BaCa5Si2O2 [Imm2] was studied in PBEsol+D3(BJ) (remark: doubtful: it includes the strain energy of another functional's geometry), where its energy of mixing from Ca3SiO and Ba3SiO in the Imma structure equals 65.03 meV/atom.